First-principles data

transition-state theory on RPBE//r2SCAN+rVV10 predicts that the etch step (*Si)2(*SiH)SiCl + H2O(g) → (*Si)2SiCl(OH) + *SiH2 (H2O breaking the Si-Si dimer bond) on silicon (100) surface in the 2×1 reconstruction with one hydrogen atom at each end of every dimer (1.18 nm² cell) (remark: r2SCAN+rVV10 missed its lab check on barriers) has a base-10 logarithm of the reaction rate in s⁻¹ per unoccupied site, starting from the gaseous reactant at 1 Torr and 25 °C of -26.0, a base-10 logarithm of the reaction rate in s⁻¹ per unoccupied site, starting from the gaseous reactant at 1 Torr and 250 °C of -13.9 and a base-10 logarithm of the reaction rate in s⁻¹ per unoccupied site, starting from the gaseous reactant at 1 Torr and 600 °C of -7.3.

transition-state theory on rev-vdW-DF2//r2SCAN+rVV10 gives the reaction O-HfBr3* + NH3 → O-HfBr2(NH2)* + HBr (co-reactant's ligand exchange; following O-H* + HfBr4 → O-HfBr3* + HBr; the grafted Hf is bonded to one O and one OH of the surface) on α-cristobalite SiO2(101) surface with a single-silanol density of 4.9 nm⁻² (1.63 nm² cell) (remark: r2SCAN+rVV10 missed its lab check on barriers; the products lie above the transition state) a log₁₀ of the rate of crossing the barrier from the gas, per free site, in s⁻¹, at p = 1 Torr and T = 300 °C of -2.5, a log₁₀ of the rate of crossing the barrier from the gas, per free site, in s⁻¹, at p = 1 Torr and T = 400 °C of -1.9, a log10 of the rate coefficient in s⁻¹ for crossing the barrier out of the adsorbed state at 100 °C of -7.6, a log10 of the rate coefficient in s⁻¹ for crossing the barrier out of the adsorbed state at 200 °C of -3.4, a log10 of the rate coefficient in s⁻¹ for crossing the barrier out of the adsorbed state at 300 °C of -0.6 and a log10 of the rate coefficient in s⁻¹ for crossing the barrier out of the adsorbed state at 400 °C of 1.3.